Calculated properties

Formula & System & Theory & Remark & Result \\
\hline
gas-phase protolysis MoHCp2(OH) + H2O → MoCp2(OH)2 + H2 & - & r²SCAN-D4//ωB97X-D3(BJ) & the same calculation in ωB97M-V missed its lab check on transition metals' reaction enthalpies & reaction enthalpy at 298 K 3.7 kJ/mol \\
the gas-phase reaction MoCp2 + Si(NH2)(OSiH3)3 → MoH(NHSi(OSiH3)3)Cp2 & second reactant: a molecular model of an amino group on oxide; surface modeled: silicon oxynitride & r²SCAN-D4//ωB97X-D3(BJ) & not checked against measurements & reaction enthalpy at 298 K -101.0 kJ/mol \\
gas-phase ligand exchange between SnCl$_{4}$ and SiF$_{4}$ to form SnCl$_{3}$F and SiClF$_{3}$ & - & PBE0-D3(BJ)//ωB97X-D3(BJ) & not checked against measurements & reaction enthalpy at 298 K 85.3 kJ/mol \\
gas-phase formation of Ta(NH$_{2}$)$_{3}$I$_{2}$ and HI from Ta(NH$_{2}$)$_{2}$I$_{3}$ and NH$_{3}$ by protonolysis & - & r²SCAN-D4//ωB97X-D3(BJ) & the same calculation in ωB97M-V missed its lab check on transition metals' reaction enthalpies & reaction enthalpy at 298 K 39.3 kJ/mol \\
gas-phase reaction CH2CHNCCH2 → CH2CN + CH2CH & - & ωB97M(2)//PBE0-D3(BJ) & not checked against measurements & reaction enthalpy at 298 K 283.8 kJ/mol \\
gas-phase reaction Hf(CH3)2Cp2 + Si(OH)(OSiH3)3 → Hf(CH3)2Cp(OH) + Si(OSiH3)3(cyclo[CHCHCHCHCH]) & second reactant: a molecular model of a lone silanol; surface modeled: silica & r²SCAN-D4//ωB97X-D3(BJ) & not checked against measurements & reaction enthalpy at 298 K 95.6 kJ/mol \\
gas-phase formation of Mo(NH$_{2}$)$_{3}$F$_{3}$ and HF from Mo(NH$_{2}$)$_{2}$F$_{4}$ and NH$_{3}$ by protonolysis & - & CCSD(T)//ωB97X-D3(BJ) & the same calculation in ωB97M-V missed its lab check on transition metals' reaction enthalpies & reaction enthalpy at 298 K 16.8 kJ/mol \\
gas-phase formation of Pt(HCOO)(CH$_{3}$)(CO)$_{2}$ and CH$_{4}$ from Pt(CH$_{3}$)$_{2}$(CO)$_{2}$ and HCOOH by protonolysis & - & CCSD(T)//ωB97X-D3(BJ) & the same calculation in ωB97M-V missed its lab check on transition metals' reaction enthalpies & reaction enthalpy at 298 K -59.9 kJ/mol \\
gas-phase abstraction MoCp2Cl2 + CH3 → MoCp2Cl + CH3Cl & - & r²SCAN-D4//ωB97X-D3(BJ) & the same calculation in ωB97M-V missed its lab check on transition metals' reaction enthalpies & reaction enthalpy at 298 K -44.5 kJ/mol \\
the gas-phase insertion NbCl5 + SiHCl → Nb(SiHCl2)Cl4 & - & r²SCAN-D4//ωB97X-D3(BJ) & the same calculation in ωB97M-V missed its lab check on transition metals' reaction enthalpies; an atom bridges the metal and another atom in the product & reaction enthalpy at 298 K -195.9 kJ/mol \\
gas-phase ligand exchange between GeH$_{4}$ and BCl$_{3}$ to form GeH$_{3}$Cl and BHCl$_{2}$ & - & PW6B95-D3(BJ)//ωB97X-D3(BJ) & not checked against measurements & reaction enthalpy at 298 K 6.7 kJ/mol \\
MoI$_{4}$ + Si$_{2}$H$_{6}$ → Mo(SiH$_{3}$)I$_{3}$ + SiH$_{3}$I (silylation, gas phase) & - & PW6B95-D3(BJ)//ωB97X-D3(BJ) & not checked against measurements & reaction enthalpy at 298 K 29.8 kJ/mol \\
addition channel of the gas-phase VOCl$_{3}$ + HI reaction leading to V(OH)Cl$_{3}$I & - & r²SCAN-D4//ωB97X-D3(BJ) & not checked against measurements & reaction enthalpy at 298 K 53.6 kJ/mol \\
gas-phase abstraction Pt(CH3COCHCOCH3)2 + CH$_{3}$ → Pt(CH$_{3}$C(O)CHC(CH$_{2}$)O)(CH3COCHCOCH3) + CH$_{4}$ & acac: acetylacetonate & ωB97M-V//ωB97X-D3(BJ) & this method missed its lab check on transition metals' reaction enthalpies & reaction enthalpy at 298 K -43.4 kJ/mol; Gibbs energy of reaction at 100 °C and 1 bar -43.3 kJ/mol; Gibbs energy of reaction at 200 °C and 1 bar -43.3 kJ/mol; Gibbs energy of reaction at 300 °C and 1 bar -43.4 kJ/mol; Gibbs energy of reaction at 400 °C and 1 bar -43.4 kJ/mol \\
gas-phase formation of TaBr$_{2}$I$_{3}$ and HBr from TaBr$_{3}$I$_{2}$ and HI by protonolysis & - & ωB97M-V//ωB97X-D3(BJ) & this method missed its lab check on transition metals' reaction enthalpies & reaction enthalpy at 298 K 13.1 kJ/mol; Gibbs energy of reaction at 100 °C and 1 bar 17.2 kJ/mol; Gibbs energy of reaction at 200 °C and 1 bar 18.4 kJ/mol; Gibbs energy of reaction at 300 °C and 1 bar 19.7 kJ/mol; Gibbs energy of reaction at 400 °C and 1 bar 21.0 kJ/mol \\
gas-phase ligand exchange PtH(CH3)2Cp + BH3 → PtH2(CH3)Cp + BH2CH3 & - & PBE0-D3(BJ)//ωB97X-D3(BJ) & not checked against measurements & reaction enthalpy at 298 K -80.5 kJ/mol \\
gas-phase ligand exchange between WH$_{2}$(O)F$_{2}$ and AlH$_{3}$ to form WH$_{3}$(O)F and AlH$_{2}$F & - & PBE0-D3(BJ)//ωB97X-D3(BJ) & not checked against measurements & reaction enthalpy at 298 K -95.1 kJ/mol \\
the gas-phase ligand exchange NiCl2 + In(CH3)3 → Ni(CH3)Cl + In(CH3)2Cl & - & r²SCAN-D4//ωB97X-D3(BJ) & not checked against measurements & reaction enthalpy at 298 K -0.4 kJ/mol \\
gas-phase protolysis Ni(Me-amd)2 + N2H4 → Ni(Me-amd)(NH2NH) + HMe-amd & HMe-amd: N,N'-dimethylacetamidine, Me-amd: N,N'-dimethylacetamidinate & ωB97M-V//ωB97X-D3(BJ) & this method missed its lab check on transition metals' reaction enthalpies & reaction enthalpy at 298 K 37.9 kJ/mol; Gibbs energy of reaction at 100 °C and 1 bar 27.9 kJ/mol; Gibbs energy of reaction at 200 °C and 1 bar 23.8 kJ/mol; Gibbs energy of reaction at 300 °C and 1 bar 19.5 kJ/mol; Gibbs energy of reaction at 400 °C and 1 bar 15.0 kJ/mol \\
gas-phase formation of WH$_{3}$Br$_{2}$ and HBr from WH$_{2}$Br$_{3}$ and H$_{2}$ by protonolysis & - & ωB97M-V//ωB97X-D3(BJ) & this method missed its lab check on transition metals' reaction enthalpies; strong spin-orbit coupling is left out & reaction enthalpy at 298 K 98.7 kJ/mol; Gibbs energy of reaction at 100 °C and 1 bar 90.1 kJ/mol; Gibbs energy of reaction at 200 °C and 1 bar 87.4 kJ/mol; Gibbs energy of reaction at 300 °C and 1 bar 84.8 kJ/mol; Gibbs energy of reaction at 400 °C and 1 bar 82.2 kJ/mol \\
the gas-phase protolysis TaF4I + HI → TaF3I2 + HF & - & CCSD(T)//ωB97X-D3(BJ) & the same calculation in ωB97M-V missed its lab check on transition metals' reaction enthalpies & reaction enthalpy at 298 K 41.6 kJ/mol \\
gas-phase reaction Ta((CH$_{3}$)$_{3}$CN)(N(CH$_{3}$)$_{2}$)3 + Si$_{2}$H$_{6}$ → Ta(SiH$_{3}$NC(CH$_{3}$)$_{3}$)(N(CH$_{3}$)$_{2}$)3(SiH$_{3}$) & - & PBE0-D3(BJ)//ωB97X-D3(BJ) & not checked against measurements & reaction enthalpy at 298 K -19.2 kJ/mol \\
formation of [IrH(GeH$_{3}$)(acac)(CO)$_{2}$] by gas-phase oxidative addition of GeH$_{4}$ to [Ir(acac)(CO)$_{2}$] & acac: acetylacetonate & r²SCAN-D4//ωB97X-D3(BJ) & the same calculation in ωB97M-V missed its lab check on transition metals' reaction enthalpies & reaction enthalpy at 298 K -30.6 kJ/mol \\
gas-phase oxidative addition of CH$_{4}$ to Rh(Me-amd)(CO)$_{2}$ to give RhH(Me-amd)(CH$_{3}$)(CO)$_{2}$ & Me-amd: N,N'-dimethylacetamidinate & r²SCAN-D4//ωB97X-D3(BJ) & the same calculation in ωB97M-V missed its lab check on transition metals' reaction enthalpies & reaction enthalpy at 298 K 93.5 kJ/mol \\